DFT results

[r2SCAN+rVV10] titanium-doped HfO2 in the polar Pca2_1 phase, Ti on 12.5% of cation sites, film orientation (111), 0% biaxial strain, Hf28Ti4O64 simulation cell, one quasi-random structure: mean displacement of the anions along the polar axis from the cubic fluorite positions = 0.280 angstrom